1. non-crystalline InGaZnO4 formed by cooling at 270 kelvin per picosecond, O atom (bonded to 1 In and 3 Zn at 1.95 to 2.12 Å), defect-free quenched configuration #7: r2SCAN (remark: such values missed their lab check; a learned potential made the glass) ¹⁷O quadrupolar coupling constant C_Q 3.76 MHz, EFG tensor asymmetry 0.14
2. amorphous In-Ga-Zn oxide (In:Ga:Zn = 2:1:1), O atom (bonded to 2 In and 1 Ga at 1.83 to 2.16 Å) (the lower in coupling of 2 such), defect-free, quenched sample 5: r2SCAN (remark: such values missed their lab check; a learned potential made the glass) ¹⁷O quadrupolar coupling constant C_Q 5.05 MHz, EFG tensor asymmetry 0.56
3. amorphous In-Ga-Zn oxide (In:Ga:Zn = 1:3:2), O atom (bonded to 2 Ga and 2 Zn at 1.89 to 2.12 Å), defect-free, quenched sample 3: LAK on r2SCAN geometries (remark: such values missed their lab check; a learned potential made the glass) ¹⁷O quadrupolar coupling constant C_Q -3.46 MHz
4. amorphous InGaZnO_x (In/Ga/Zn molar ratio 4/1/1), O atom (bonded to 3 In; 3.77 Å from the defect) at an O vacancy holding two H (charge +2; as one H on metal and a hydroxyl; the missing O was bonded to 4 In; nearest metals In at 2.1 Å, In at 2.2 Å, In at 2.3 Å, In at 2.7 Å and In at 3.6 Å): r2SCAN (remark: such values missed their lab check; a learned potential made the glass; includes a lasting rearrangement of the glass) ¹⁷O quadrupolar coupling constant C_Q 5.23 MHz, EFG tensor asymmetry 0.26
5. amorphous In-Zn mixed oxide with a molar In-to-Zn ratio of 5:1, O atom (bonded to 3 In and 1 Zn; 2.87 Å from the defect) at interstitial H (charge +1; as a hydroxyl; nearest metals Zn at 2.2 Å, In at 2.5 Å, In at 2.5 Å, Zn at 2.7 Å and In at 2.8 Å): HSE06 on r2SCAN geometries (remark: such values missed their lab check; a learned potential made the glass) ¹⁷O quadrupolar coupling constant C_Q -1.75 MHz
6. amorphous In-Ga-Zn oxide (In:Ga:Zn = 5:1:3), O atom (bonded to 2 In and 1 Ga at 1.84 to 2.14 Å), defect-free, quenched sample 2: LAK on r2SCAN geometries (remark: such values missed their lab check; a learned potential made the glass) ¹⁷O quadrupolar coupling constant C_Q 4.93 MHz
7. amorphous InGaZnO_x (In/Ga/Zn molar ratio 1/2/1), O atom (bonded to 2 Ga and 1 Zn; 3.70 Å from the defect) at interstitial H (charge -1; as H on metal; nearest metals In at 1.8 Å, In at 2.6 Å, In at 3.2 Å, In at 3.4 Å and Ga at 3.4 Å): LAK on r2SCAN geometries (remark: such values missed their lab check; a learned potential made the glass; usually not the lowest form at this charge; the sign means little, as η is near 1) ¹⁷O quadrupolar coupling constant C_Q -4.93 MHz
8. amorphous InGaZnO_x (In/Ga/Zn molar ratio 4/2/3), O atom (bonded to 1 In, 1 Ga and 1 Zn at 1.82 to 2.15 Å), defect-free quenched configuration #6: HSE06 on r2SCAN geometries (remark: such values missed their lab check; a learned potential made the glass) ¹⁷O quadrupolar coupling constant C_Q 5.46 MHz
9. amorphous InGaZnO_x (In/Ga/Zn molar ratio 1/4/1), O atom (bonded to 1 In and 2 Ga; to 1 In, 2 Ga and 1 Zn without the defect; 3.45 Å from the defect) at interstitial H (charge -1; as a hydroxyl; nearest metals Ga at 2.4 Å, In at 2.4 Å, Ga at 2.6 Å, Ga at 2.7 Å and Ga at 3.3 Å): LAK on r2SCAN geometries (remark: such values missed their lab check; a learned potential made the glass; metals trap two of the electrons, and in HSE06 such forms are almost never as stable as charge +1; includes a lasting rearrangement of the glass) ¹⁷O quadrupolar coupling constant C_Q 5.32 MHz
10. amorphous In-Ga mixed oxide with a molar In-to-Ga ratio of 1:2, O atom (bonded to 2 In and 2 Ga; 3.21 Å from the defect) at interstitial H (charge -1; as a hydroxyl; nearest metals Ga at 2.3 Å, Ga at 2.5 Å, In at 2.7 Å, Ga at 2.9 Å and In at 3.1 Å): HSE06 on r2SCAN geometries (remark: such values missed their lab check; a learned potential made the glass; metals trap two of the electrons, and in HSE06 such forms are almost never as stable as charge +1) ¹⁷O quadrupolar coupling constant C_Q -1.35 MHz
11. amorphous In-Zn mixed oxide with a molar In-to-Zn ratio of 1:3, O atom (bonded to 2 In and 2 Zn; 2.83 Å from the defect) at an O vacancy (charge 0; the missing O was bonded to 1 In and 3 Zn; nearest metals Zn at 1.7 Å, In at 1.9 Å, Zn at 2.1 Å, Zn at 2.4 Å and Zn at 3.2 Å): HSE06 on r2SCAN geometries (remark: such values missed their lab check; a learned potential made the glass; it may ionize in a larger cell) ¹⁷O quadrupolar coupling constant C_Q -1.76 MHz
12. amorphous In-Ga mixed oxide with a molar In-to-Ga ratio of 1:1, O atom (bonded to 3 In and 1 Ga; 3.92 Å from the defect) at interstitial H (charge +1; as a hydroxyl; nearest metals Ga at 2.5 Å, Ga at 2.7 Å, In at 2.7 Å, In at 2.7 Å and Ga at 2.8 Å): LAK on r2SCAN geometries (remark: such values missed their lab check; a learned potential made the glass) ¹⁷O quadrupolar coupling constant C_Q -3.58 MHz